First-principles data

Zr₅Sb₃Se in P6₃/mcm, arsenic substitutional on antimony (AsSb), 1 in 12
functional: GGA-PBEsol
density of states within about 0.4 eV of the Fermi level: 0.578 states/eV per atom

Mo₂CSi(112̄0) surface in P6̄m2, 7.4 Å film
functional: r²SCAN
mean distance to the nearest neighbour: 2.193 Å
distance between the film's outermost nuclei: 6.024 Å
shortest distance between two atoms: 1.974 Å

RbNaCuAs in Ama2
functional: GGA-PBEsol
mean electron mass: 0.26 electron masses

Cs₂Hg₃I₈ in P1
functional: N12
computed widest gap near the Fermi level: 1.762 eV
computed gap between filled and empty levels: 1.762 eV

SrNi₂P₂(100) surface in I4/mmm, 15.6 Å film
functional: GGA-PBEsol
work function: 3.81 eV

ZrTiMoPd in F-43m, neutral Mo vacancy, 32-atom cell
functional: LAK
density of states within about 0.4 eV of the Fermi level: 0.628 states/eV per atom

Ti₆C₅ in C2/m
functional: PET-OMat-S (machine-learned potential)
energy of formation: -0.90 eV per atom

ZrGa₂Al₃(001) surface in C2/c, 15.6 Å film
functional: GGA-PBEsol
surface energy: 0.94 J/m²